Calculated properties

We ran PBEsol on an YRhSb(110) slab (F4̄3m, no. 216) (t_film = 9.1 Å) and found that its work function is 3.6 eV. We ran HSE06 on a VIrGa(101̄0) slab (P6̄2m, no. 189) (t_film = 18.6 Å) and found that its calculated band gap is 0.0 eV. We ran HSE06 on an YAg₂Al(110) slab (Fm3̄m, no. 225) (t_film = 11.9 Å) and found that its calculated band gap is 0.0 eV. When Cd substituting for Sn (site 1 of 2) in Mn2FeSn3 (Cmmm) (1 in 18) is calculated with MACE-MPA-0 (machine-learned potential), the substitution energy is 1.0 eV.